First-principles data

| compound | system | method | remark | forward intrinsic coercive field (maximum-slope estimate from the switching path) [MV/cm] | Ec (intrinsic, max. path slope, backward) [MV/cm] |
|---|---|---|---|---|---|
| polar orthorhombic (Pca21) Hf0.25Zr0.75O2 with Si on 3.12% of the cation sites | stress-free boundary conditions, one quasirandom Zr24Hf7SiO64 simulation cell, whole-cell polarization switching that swaps polar and spacer layers | DFT (PBEsol) | the same calculation in r2SCAN+rVV10 missed its lab check; another path to the same state is lower; real films switch at far lower fields | 13.5 | 13.4 |
| cation-codoped polar orthorhombic ZrO2 containing Mg (6.25% of cation sites) and Nb (12.5% of cation sites) | stress-free boundary conditions, one quasirandom Zr26Nb4Mg2O64 simulation cell, whole-cell polarization switching that swaps polar and spacer layers | r²SCAN+rVV10 | this method missed its lab check; another path to the same state is lower; real films switch at far lower fields | 15.0 | 8.8 |
| polar orthorhombic (Pca21) HfO2 with Y on 6.25% of the cation sites and compensating vacancies on 1.56% of the O sites | (001) film, +2% biaxial strain, Hf30Y2O63 SQS cell, homogeneous polarization switching with polar and spacer layers interchanged | DFT (PBEsol) | the same calculation in r2SCAN+rVV10 missed its lab check; probably an upper bound; real films switch at far lower fields | 23.7 | 33.8 |
| polar orthorhombic (Pca2_1) Hf0.5Zr0.5O2, Al on 6.25% of cation sites, Ti on 3.12% of cation sites, compensating O vacancies on 1.56% of O sites | no applied stress, one quasirandom Zr15Hf14Al2TiO63 supercell, single-domain homogeneous reversal, Pbcm-mediated, O crossing from one side of the cation planes to the other | DFT (r2SCAN) | the same calculation in r2SCAN+rVV10 missed its lab check; real films switch at far lower fields | 16.4 | 15.5 |
| polar orthorhombic (Pca21) HfO2 with Al on 6.25% of the cation sites and Nb on 6.25% of the cation sites | (001) film at -2% biaxial strain, one quasi-random Hf28Al2Nb2O64 cell, uniform polarization reversal with the polar and spacer layers swapping roles | DFT (LDA) | the same calculation in r2SCAN+rVV10 missed its lab check; real films switch at far lower fields | 17.1 | 16.2 |
| polar orthorhombic (Pca21) Hf0.5Zr0.5O2 with Ce on 12.5% of the cation sites | +2% biaxially strained (111) film, disorder represented by a single Hf14Zr14Ce4O64 SQS, concerted polarization flip via Pbcm as the oxygens pass between cations from one side of their plane to the other | DFT (r2SCAN) | the same calculation in r2SCAN+rVV10 missed its lab check; real films switch at far lower fields | 15.4 | 15.7 |
| O-deficient orthorhombic Pca2_1 Hf0.5Zr0.5O2 with uncompensated vacancies on 1.56% of the O sites | (001) film, +2% biaxial strain, Hf16Zr16O63 SQS cell, homogeneous polarization switching with polar and spacer layers interchanged | r²SCAN+rVV10 | this method missed its lab check; the path passes a structure below both polar states; real films switch at far lower fields | 25.5 | 21.1 |
| polar orthorhombic (Pca21) ZrO2 with Sr on 3.12% of the cation sites and W on 3.12% of the cation sites | stress-free, one quasi-random Zr30SrWO64 cell, uniform polarization reversal through the tetragonal structure | DFT (LDA) | the same calculation in r2SCAN+rVV10 missed its lab check; real films switch at far lower fields | 8.9 | 9.6 |